Computed values

r2SCAN meta-GGA gives interstitial Au in α-TeO2 in P41212 (remark: this charge state isn't settled) a nearest-neighbor Au-O distance (charge state -3) of 2.45 Å.

r2SCAN+rVV10 gives wurtzite Al0.75Sc0.25N with O on 6.25% of the anion sites and compensating vacancies on 2.08% of the cation sites ((0001) film at 0% biaxial strain, one quasi-random Al35Sc12N45O3 cell, uniform polarization reversal through the layered hexagonal structure) (remark: not checked against measurements) a switching barrier E$_b$ of 283.0 meV per formula unit and an energy offset of the reversed-polarization state from the starting state, without dopant migration of 10.7 meV per formula unit.